Computed values

Ta2Co/Si(111) stack by r²SCAN with HSE06 band edges (remark: this method failed its lab check) → n-type SBH 0.63 eV, p-type SBH 0.49 eV
Ni3Si/Si(110) stack, with In segregation by r²SCAN with HSE06 band edges (remark: this method failed its lab check) → n-type SBH 0.52 eV, p-type SBH 0.60 eV